Computed values

[DFT-r2SCAN] amorphous Ga₂O₃, Ga atom (bonded to 5 O at 1.90 to 2.01 Å), quenched sample no. 3, free of defects (remark: such values missed their lab check; a learned potential made the glass; the sign means little, as η is near 1): quadrupole coupling C_Q of ⁷¹Ga = -15.7 MHz, field-gradient asymmetry η = 0.97
[DFT-r2SCAN] B substituting for Si at the coincidence interface of B20 CoSi(001) with Ta-terminated WC-type TaN(0001), most open Si site substituted (one solute per 1.54 nm²), 8:21 commensurate cells, misorientation 0°, TaN strains -0.5% and -1.5% (remark: not checked against measurements; an idealized interface, with no sites tried inside the TaN; the host has moments that may be an artifact; the interface was relaxed in a higher electronic state): segregation energy from a substitutional site in bulk CoSi (negative if bound) = -0.25 eV
[PBEsol on HSE06 geometries] diamond (C), substitutional Cl, charge 0, spin 3/2, about C2v symmetry, nucleus: C with 4 C at 1.52 to 1.55 Å, 4.58 Å from the atom with the most spin, mean of 2 alike (remark: the ground state is unsure): isotropic ¹³C hyperfine coupling a = 10.6 MHz, axial ¹³C hyperfine coupling b (A∥ = a + 2b) = 0.87 MHz, net spin on the atom (in its Voronoi cell) = 0.026 electrons
[ωB97M-V//ωB97X-D3(BJ)] gas-phase dissociation tBuSH → tBu + SH, parent molecule: tert-butanethiol (remark: not checked against measurements): bond dissociation energy at 0 K = 3.04 eV
[DD-RSH-CAM] GaN, C interstitial (remark: a lower state may be missing; this method missed its lab check): highest stable charge = 4 e, lowest stable charge = -1 e
[LAK on r2SCAN geometries] amorphous In-Ga-Zn-O (In:Ga:Zn = 2:1:3), O atom (bonded to 1 In and 3 Zn; 2.93 Å from the defect) at interstitial H (charge -1; as H on metal; nearest metals Zn at 1.7 Å, In at 2.0 Å, Zn at 3.0 Å, In at 3.0 Å and Zn at 3.5 Å) (remark: such values missed their lab check; a learned potential made the glass; usually not the lowest form at this charge; the sign means little, as η is near 1): quadrupole coupling C_Q of ¹⁷O = -2.50 MHz
[transition-state theory on HSE06-D3(BJ)//r2SCAN+rVV10] Cu₂O(100) with a bridging OH density of 5.6 nm⁻², as a model of the native oxide on Cu, reaction O-H* + MoOF4 → O-MoOF3* + HF, 10 Pa gas pressure, 1.43 nm² cell (remark: not checked against measurements; its electronic state is in doubt): Arrhenius activation energy of desorption of the gaseous product (250 °C) = 0.39 eV, log10 of the rate constant of desorption of the gaseous product in s⁻¹ (250 °C) = 11.8
[DFT-r2SCAN] O_i in a-In-Zn-O (In:Zn = 2:1), at a site where it rests at charge 0 as a peroxide ion, with O bonded to In at 2.22 Å, In at 2.25 Å, and O bonded to In at 2.22 Å, In at 2.31 Å, Zn at 2.40 Å (remark: a learned potential made the glass; not checked against measurements, and a related check on crystals missed; the RPA puts such levels lower in energy; one site in one model): transition level below conduction band (0/-2) = 0.35 eV
[DFT-PBEsol] CsCl-type ScCu, r2SCAN lattice parameters and atomic positions: ballistic conductance per area (across the (001) plane) = 0.701 ×10¹⁵ S/m², ballistic conductance per area (across the (110) plane) = 0.776 ×10¹⁵ S/m², ballistic conductance per area (across the (111) plane) = 0.798 ×10¹⁵ S/m²
[r2SCAN on HSE06 geometries] rutile TiO₂, H–H defect pair (Hᵢ–Hᵢ), charge +1, spin 1/2, about C1 symmetry, nucleus: O with 3 Ti at 1.89 to 2.04 Å and 1 H at 2.01 Å, 2.04 Å from the atom with the most spin (remark: this charge is never the stable one): quadrupole coupling eQVzz/h of ¹⁷O = -1.14 MHz, net spin on the atom (in its Voronoi cell) = 0.010 electrons
[r2SCAN + spin-orbit coupling + Boltzmann transport with a constant relaxation time] C15b MgCu₄Sn, r2SCAN lattice parameters and atomic positions (remark: the same calculation in r2SCAN missed its lab check on Hall coefficients for a constant mean free path; the mean Hall coefficient's sign depends on the scattering that is assumed): ordinary weak-field Hall coefficient at 295 K (negative if electron-like) = -2.48 ×10⁻¹⁰ m³/C
[B3LYP-D4/C-PCM] first transition state in the aqueous oxidation of the Si-Sn bond of Si(OH)3-SnH3 (a cluster model of SiGeSn) by HO2⁻, 3 further explicit waters, etchant at 1 mol/L, multistep oxidation; at this point: Si-O forms: Si-Sn distance (bond to the leaving group) = 2.578 Å, magnitude of the imaginary frequency = 88 cm-1, Si-O distance (forming bond) = 2.240 Å, angle between the forming bond and the bond to the leaving group = 80 degrees
[PBEsol ΔSCF on r2SCAN+rVV10 geometries] adsorbate-free Al (111) facet, C atom (bonded to 2 H, C and Zn; one of 2 alike) of intact adsorbed ZnEt2, areal coverage of 0.91 per square nanometer (remark: its lab check passed, but had no case like this; at best metastable, as a reacted form is lower): core-level C 1s binding energy (from the Fermi level, calibrated to one measured line) = 283.34 eV
[r2SCAN+rVV10] hydroxyl-terminated α-Al₂O₃(0001), 15.3 bridging OH per nm², reaction O-H* + Zr(NMe2)4 → O-Zr(NMe2)3* + HNMe2 (first ligand exchange), 1.37 nm² slab cell: zero-point correction to the adsorption energy before reaction = 0.01 eV, zero-point correction to the reaction energy (from the separated reactants to the separated products) = 0.01 eV
[rev-vdW-DF2//PBE0-D3(BJ)] gas-phase reaction Sc(acac)3 → Sc(acac)2 + acac, acac: acetylacetonate (remark: not checked against measurements): reaction enthalpy at 298 K = 407.4 kJ/mol
[r2SCAN + a Boltzmann-Landauer line model] polycrystalline L12 Al3Sc interconnect line with a 1 nm nonconducting liner, trench twice as deep as wide, 295 K, diffuse walls, no grain boundaries (remark: not checked against measurements; some of the line model's inputs missed their lab checks): resistance per length (12 nm wide trench) = 658 Ω/μm
[r2SCAN+rVV10] 3-atom cobalt cluster on the (111) surface of silver, most stable structure located, not reacted with the substrate (remark: this method missed its lab check; the reference is hcp Co, though this method puts fcc lower): energy per atom relative to the bulk metal = 1.83 eV
[optB88-vdW//rev-vdW-DF2] the reaction SiH3N(CH3)2* → N(CH3)2* + SiH3* on Si/Ti-terminated C54-TiSi2(131) (axes a < b < c) (remark: the same calculation in rev-vdW-DF2 missed its lab check): activation barrier from the adsorbed reactant = 0.06 eV, energy of the transition state relative to the gas-phase reactant = -1.72 eV
[r2SCAN+rVV10] amorphous Si₂₈B₂₄N₅₄C₈H₁₀ cell representing SiBCN with 8 at.% H, reaction Si-N + H2 → Si-H + H-N of one molecule with one Si-N bond, at one 1.9 Å bond picked for a low product, with the attacked Si bonded to 3 N and 1 C, and the leaving N to 1 B and 2 Si at angles of 103° and 154° to the bond (remark: barely checked against measurements; the glass is a bond-switching model; other bonds change too; this glass's gap and easiest reactions may be those of defects; probably about 0.2 eV too low, to judge by coupled cluster on molecules): transition-state energy (relative to the free gas and the empty glass) = 1.63 eV, activation barrier (from the molecule's lowest state beside the bond) = 0.08 eV
[r2SCAN-D4/SMD//B3LYP-D4 with no outer waters] formation of [Co(HO₂)₂(H₂O)₃] and 2 H₂O from [Co(HO₂)(H₂O)₅]⁺ and HO₂⁻ in aqueous solution, ligand, in any protonation state: peroxide (remark: the same calculation in ωB97M-V/SMD missed its lab check; the method's mean absolute error on like measurements is 8.8 log units): log10 of the binding constant at 25 °C = 13.6
[r2SCAN+rVV10] polar orthorhombic (Pca21) ZrO2 with Lu on 6.25% of the cation sites and Ta on 6.25% of the cation sites, stress-free, one quasi-random Zr28Lu2Ta2O64 cell: effective coordination number of O = 3.4, mean bond length of O = 2.140 Å
[r2SCAN+rVV10//rev-vdW-DF2] Co(CO)_ads → Co_ads + CO_ads step on the Al/Co-terminated CoAl(110) surface (remark: the same calculation in rev-vdW-DF2 missed its lab check; the energy of spin polarization is rev-vdW-DF2's; the program warned about an electronic state; the slab's lower magnetic state isn't used): activation barrier from the adsorbed reactant = 0.07 eV
[HSE06 ΔSCF on r2SCAN+rVV10 geometries] amorphous InGaZnO4 with 6.9 OH per nm², surface Ga atom (bonded to 4 O, and to O of the adsorbate; 1.1 Å below the adsorbate-free surface's top heavy atom) beside the adsorbed product of the step O-WF5* + H2O → O-WF4(OH)* + HF (earlier: WF6 binds at O-H and loses F as HF), coverage 0.86 per nm² (remark: its lab check passed, but had no case like this; one small patch, and a learned potential made the glass; the surface is metastable, as it has a lower form; the product may have lower forms): core-level Ga 2p3/2 binding-energy shift (relative to the substrate's own line) = 0.66 eV
[scalar-relativistic MP2] free pair of neutral selenium and hafnium atoms, lowest potential curve found, separated-atom asymptote set to zero (remark: not checked against measurements; lacks spin-orbit coupling, which matters here): interaction energy (1 Å apart) = 192.2 eV, interaction energy (1.1 Å apart) = 122.3 eV, interaction energy (1.3 Å apart) = 50.88 eV, interaction energy (1.4 Å apart) = 32.28 eV, interaction energy (1.5 Å apart) = 19.09 eV, interaction energy (1.6 Å apart) = 10.13 eV
[r2SCAN ΔSCF] zinc-blende SiGe in F-43m, Tc on Si's site, an ordered alloy, charge -1, atom: Si with 4 Ge at 2.40 Å, 3.9 Å from the defect (remark: such values missed their lab check; one k-point can split like atoms by about 0.3 eV; the frozen core may make Si's shifts 10 to 20% too large): core-level Si 2p binding-energy shift (relative to the perfect crystal) = -0.37 eV, initial-state part of the Si 2p shift (relative to the perfect crystal) = -0.33 eV, final-state (screening) part of the Si 2p shift (relative to the perfect crystal) = -0.04 eV
[r2SCAN+rVV10] a 2-atom Pt cluster on Ru(0001), with a quarter layer of O in hcp hollows (2×2), lowest flat-lying form (remark: the slab's magnetism may be an artefact): shortest Pt-Pt distance within the cluster = 2.61 Å, shortest distance to a surface Ru atom = 2.56 Å, net Bader charge on the cluster = -0.43 e, net Hirshfeld spin moment on the cluster = 0.0 μB, adhesion energy against the free cluster frozen in this shape (positive if bound) = 7.06 eV
[HSE06-D3(BJ)//r2SCAN+rVV10] bare GaP(001)(2×4) mixed-dimer surface, reaction As2(g) → As2* (adsorption of a growth species), 2.36 nm² slab cell (remark: not checked against measurements; a bond of the slab itself opens): adsorption energy (negative if bound) = -4.20 eV
[CCSD(T)//ωB97X-D3(BJ)] electron-induced heterolytic dissociation Pt(CO)₂(OH₂) → Pt(CO)₂⁻ + H₂O⁺ in the gas phase (remark: not checked against measurements): thermochemical threshold energy at 0 K = 11.73 eV
[transition-state theory on optB88-vdW//r2SCAN+rVV10] methylated amorphous SiO2 (a model of SiOCH), with 2.8 Si-CH3 and 1.4 OH per nm², carrying the product of O-H* + Ru(PhEt)(Et-chd) → O-Ru(PhEt)(Et-chd·H)*, reaction Ru(PhEt)(Et-chd·H)* + H2 → RuH(PhEt)* + Et-chd·H2, 10 Pa gas pressure, 1.45 nm² cell (remark: not checked against measurements; a higher saddle may lie on the way; a lower path may exist; an unconfirmed saddle; its electronic state is in doubt; one patch of a glass that a learned potential made; the slab may have a lower form; with estimated vibrations): log10 of the rate constant of the reaction from the adsorbed state in s⁻¹ (250 °C) = -2.9
[DFT-r2SCAN] amorphous Ga-Zn-O with Ga:Zn = 1:5, O atom (bonded to 1 Ga and 3 Zn; 2.99 Å from the defect) at an O vacancy (charge 0; the missing O was bonded to 2 Ga and 1 Zn; nearest metals Ga at 1.4 Å, Ga at 1.6 Å, Zn at 1.7 Å, Zn at 3.3 Å and Zn at 3.4 Å) (remark: such values missed their lab check; a learned potential made the glass; the sign means little, as η is near 1): quadrupole coupling C_Q of ¹⁷O = -1.80 MHz, field-gradient asymmetry η = 0.90
[DFT-r2SCAN] fluorine-on-oxygen substitutional defect in amorphous indium-gallium-zinc oxide (In:Ga:Zn molar ratio of 2:1:2), parent site O, CN = 3: Ga 1.90 Å, In 2.04 Å, In 2.11 Å, Fermi level: CBM, references: ½F₂, ½O₂ (remark: a learned potential made the glass; not checked against measurements; one site in one model): formation energy (charge +1) = -1.48 eV
[r2SCAN-D4//ωB97X-D3(BJ)] gas-phase ion-pair formation e⁻ + O2 → O⁺ + O⁻ + e⁻, parent molecule: oxygen (remark: not checked against measurements): thermochemical threshold energy at 0 K = 17.70 eV